{"compound": "CuAgCd4Ga2Se8", "space_group": "Pm", "method": "TPSSh", "calculated band gap [eV]": 1.13}
{"compound": "Fe-Pd-Zn compound FePd₆Zn₅", "space_group": "C2/m", "system": "(100)-oriented surface, 13.0 Å film", "method": "DFT-HSE06", "calculated band gap [eV]": 0.00}
{"compound": "NbVIr2", "space_group": "P4/mmm", "method": "BEEF-vdW", "calculated band gap [eV]": 0.00}
{"compound": "SrIn2SnO6", "system": "(11-20) film, about 11 Å thick (on the ordered crystal's own axes), with S for the outermost O", "method": "HSEsol", "calculated band gap [eV]": 2.66}
{"compound": "beryllium zinc sulfide BeZn₂S₃", "space_group": "Imm2", "method": "DFT-HSE06", "calculated band gap [eV]": 4.05}
{"compound": "Sc3HfCu2", "space_group": "P4mm", "system": "(110) surface, 9.0 Å film", "method": "DFT-HSE06", "calculated band gap [eV]": 0.00}
{"compound": "SrNi2Ga2", "system": "(101) film, about 12 Å thick (on the ordered crystal's own axes), with Si for the outermost Ga", "method": "DFT-HSE06", "calculated band gap [eV]": 0.00}
{"compound": "zirconium platinum gallium antimonide Zr₂Pt₂GaSb", "space_group": "I-42d", "system": "(110)-oriented surface, 6.6 Å film", "method": "HSEsol", "calculated band gap [eV]": 0.00}
{"compound": "Sr-Pd-Al compound SrPdAl₃", "space_group": "I4mm", "system": "(100)-oriented surface, 10.8 Å film", "method": "HSEsol", "calculated band gap [eV]": 0.00}
{"compound": "CaMg5AlGa", "space_group": "C2/c", "method": "BEEF-vdW", "calculated band gap [eV]": 0.00}
{"compound": "Li-Tb-Bi compound Li₃TbBi₂", "space_group": "P-3m1", "system": "(10-10)-oriented surface, 8.0 Å film", "method": "DFT-r2SCAN", "calculated band gap [eV]": 0.22}
{"compound": "Zr₃S₂Se₃Te", "space_group": "Cm", "method": "DFT-r2SCAN", "calculated band gap [eV]": 0.15}
{"compound": "vanadium iron sulfide VFe₄S₄", "space_group": "I4/m", "method": "DFT-r2SCAN", "calculated band gap [eV]": 0.00}
{"compound": "Ta-V-W compound TaV₅W₆", "system": "(001) thin film, about 13 Å thick ({110} on the underlying cubic axes)", "method": "DFT-PBEsol", "calculated band gap [eV]": 0.00}
{"compound": "Mg-Sc-Al compound Mg₄Sc₅Al", "space_group": "P4/mmm", "system": "(110)-oriented surface, 7.4 Å film", "method": "DFT-HSE06", "calculated band gap [eV]": 0.00}
{"compound": "Ta-Mo-Al-Ni compound Ta₂MoAl₈Ni", "space_group": "P3m1", "method": "DFT-HSE06", "calculated band gap [eV]": 0.00}
{"compound": "ordered Hf₂.₅Zr₀.₅Co", "space_group": "Cm", "method": "HSE12s", "calculated band gap [eV]": 0.00}
{"compound": "zirconium palladium antimonide ZrPd₂Sb", "space_group": "P6₃/mmc", "method": "HSE03", "calculated band gap [eV]": 0.00}
{"compound": "zinc tin antimonide", "space_group": "I-42d", "measured": "band gap 0.4 eV (chalcopyrite)", "method": "PBE0", "calculated band gap [eV]": 1.09}
{"compound": "TiRuIrAl", "system": "(110) film, about 11 Å thick, with Tl for the outermost Al", "method": "HISS", "calculated band gap [eV]": 0.00}
{"compound": "NaCl-type yttrium monosulfide", "system": "(001)-oriented surface, 13.6 Å film", "measured": "bulk YS (Fm-3m): band gap 0 eV (a metal, no gap)", "method": "DFT-HSE06", "calculated band gap [eV]": 0.00}
{"compound": "calcium rhodium phosphide CaRhP", "space_group": "I4₁md", "system": "(100)-oriented surface, 8.2 Å film", "method": "DFT-HSE06", "calculated band gap [eV]": 0.00}
{"compound": "germanium monosulfide", "space_group": "R3m", "system": "(11-20)-oriented surface, 5.6 Å film", "measured": "bulk GeS (orthorhombic): band gap 1.6 eV (indirect)", "method": "HSE06@PBE", "calculated band gap [eV]": 0.99}
{"compound": "Ag₂HgSiSeTe₃", "space_group": "Cm", "system": "(010)-oriented surface, 13.1 Å film", "method": "HISS", "calculated band gap [eV]": 1.76}